Calculated properties

r2SCAN predicts that an O atom (bonded to 2 Ga and 1 Zn; 3.23 Å from the defect) at interstitial H (charge -1; as a hydroxyl; nearest metals Zn at 2.5 Å, Ga at 2.6 Å, Ga at 2.6 Å, Zn at 2.7 Å and Zn at 2.9 Å) in a-GaZnO (Ga:Zn = 1:1) (remark: such values missed their lab check; a learned potential made the glass; metals trap two of the electrons) has a ¹⁷O quadrupolar coupling constant C_Q of 4.12 MHz and an EFG asymmetry parameter η of 0.55.
r²SCAN on HSE06 geometries predicts that Re_Hf in m-HfO₂ (charge +2, spin 1/2, about C1 symmetry, nucleus: O with 1 Re at 1.86 Å and 2 Hf at 2.22 to 2.24 Å, 1.86 Å from the atom with the most spin) has a ¹⁷O nuclear quadrupole coupling e²Qq/h of 4.45 MHz and an integrated spin magnetization in the atom's Voronoi volume of 0.036 electrons.
r2SCAN gives O interstitial near the amorphous HfO₂/amorphous SiO₂ interface (1.0 Å into the amorphous HfO2 from interface 2, bonded to 2 Hf + 1 O at charge +2, bonded to 2 Hf + 1 Si at charge -2) (remark: one site in one model; a metastable level in HSE06; the defect moves or rebonds away from this site; not converged with the cell's size; the same calculation in HSE06 missed its lab check) a (-1/-2) charge transition level above the a-HfO₂ VBM of 1.20 eV.
HSE06 predicts that an As vacancy near the heterointerface of Al₀.₂₅Ga₀.₇₅As grown pseudomorphically on GaAs(001) (7.8 Å into the Al0.25Ga0.75As from interface 2, at a site bonded to 1 Al + 3 Ga) (remark: one site in one model) has a net magnetic moment (spin only) in charge state +2 of 1 Bohr magnetons, a closest Al···Ga approach across the vacancy at charge state +2 of 4.25 Å and a maximum Hirshfeld spin moment on a single atom (Al), charge state +2 of 0.30 Bohr magnetons.
r²SCAN with half a core hole predicts that an O atom (neighbours Ga at 1.91 Å (which has 4 O), In at 2.16 Å (6 O), In at 2.19 Å (6 O), In at 2.30 Å (6 O)) in amorphous In-Ga-Zn-O (In:Ga:Zn = 2:1:3) (defect-free, quenched sample 6, 1 eV broadening, energy scale calibrated to ZnO's measured peak) (remark: such values missed their lab check; a learned potential made the glass) has an E_onset (O K-edge, σ = 0.25 Mb) of 531.70 eV, an O K-edge absorption centroid position in the 528–548 eV window of 538.80 eV, a 1st peak energy in O K-XANES (of 2 peaks) of 533.5 eV and an E_peak (O K-edge XAS, 2nd of 2 peaks) of 538.4 eV.
LAK on r²SCAN geometries gives Si-doped InSb (F-43m, 2.3×10²⁰ cm⁻³, 1.56% of In sites substituted) (periodic array of neutral dopants, at the undoped r2SCAN+rVV10 lattice, no spin-orbit coupling) (remark: the same calculation in HSE06 missed its lab check) a rigid-band blue shift of the absorption edge of the undoped host at the same electron density of 0.809 eV, an optical effective mass for the same electron doping modeled by a rigid Fermi-level shift in the undoped host of 0.165 m_e and an unscreened intraband plasma energy ħω_p of the dopant-free host with the Fermi level rigidly shifted to the same electron density of 1.37 eV.
r²SCAN on HSE06 geometries gives the Al_Y–Zr_Y complex in bixbyite Y₂O₃ (charge 0, spin 1/2, on the Y site with 6 O at a mean 2.28 Å and the Y site with 6 O at a mean 2.28 Å, about C1 symmetry, nucleus: Y with 6 O at 2.24 to 2.42 Å, with the most spin) (remark: hardly checked against measurements for such a metal; the orbital term is left out, and may be large; the isotropic part lacks core polarization) an isotropic part of the ⁸⁹Y hyperfine tensor of -47.9 MHz and an anisotropic ⁸⁹Y hyperfine parameter b (A∥ = a + 2b) of -4.62 MHz.
TASK predicts that interstitial Si near the interface of HfO2/SiO2 on Si(001) (2.2 Å into the amorphous SiO2 from interface 2, the first interface of SiO2 with HfO2, bonded to 4 O at charge +2, bonded to 2 O at charge 0) (remark: one site in one model; includes a wider rearrangement of the stack; the defect moves or rebonds away from this site; not converged with the cell's size; its depth differs with its charge; the same calculation in HSE06 missed its lab check) has a (+2/0) charge transition level above the Si VBM of 0.64 eV.
HSE06-D3(BJ) on r²SCAN+rVV10 geometries predicts that a PtS₂-supported PtSSe layer (S-Pt-Se bottom to top) in AbC BcA registry (sites lettered from the bottom, anions in capitals, strained to a common lattice) (remark: not checked against measurements; sensitive to the layer spacing, which this method didn't relax) has a total energy relative to the AbC AbC-stacked bilayer of 80.82 meV per unit cell.
rev-vdW-DF2 gives the band of the twist of CH2 bonded to C and Ir (mixed with the bend of CH bonded to two C and Pt; one mode per cell) at the reacting site after the step Pt(MeCp)Me3 → C9H15Pt* + H* (Pt(MeCp)Me3 dissociates at a C-H bond of the ring's methyl) on Ir(111), with a quarter layer of O in fcc hollows (2×2) (1.0 nm² cell) (remark: such values missed their lab check in r2SCAN+rVV10; the product may have lower forms) a harmonic vibrational frequency of 1040 cm^-1.
binary-encounter-Bethe (BEB) theory on G0W0 levels//ωB97X-D3(BJ) gives gaseous SiMeCl3 (name: trichloro(methyl)silane) (remark: not checked against measurements) a total ionization cross section at an incident electron energy of 12 eV of 0.0263 Å², a total ionization cross section at an incident electron energy of 15 eV of 1.66 Å², a total ionization cross section at an incident electron energy of 20 eV of 5.58 Å², a total ionization cross section at an incident electron energy of 30 eV of 10.9 Å², a total ionization cross section at an incident electron energy of 50 eV of 15.1 Å² and a total ionization cross section at an incident electron energy of 70 eV of 15.8 Å².
LAK ΔSCF on r²SCAN geometries predicts that a Zn atom (neighbours O at 1.92, 1.96 and 1.99 Å; H at 1.61 Å; nearest metal Zn at 2.84 Å; 1.61 Å from the defect) at an O vacancy holding two H (charge 0; as two H on metals; the missing O was bonded to 4 Zn; nearest metals Zn at 1.6 Å, Zn at 2.1 Å, Zn at 2.1 Å, Zn at 2.7 Å and Zn at 3.5 Å) in a-GaZnO (Ga:Zn = 1:5) (remark: not checked against measurements; a learned potential made the glass; includes a lasting rearrangement of the glass) has a Zn 2p chemical shift in binding energy, referenced to the average of all Zn sites in the defect-free film of -0.01 eV.